Simulation summary

Crystal & Symmetry & Theory & Average electron effective mass [mₑ] \\
\hline
Cd4TeS2Se & Cm & OFR2 & 0.10 \\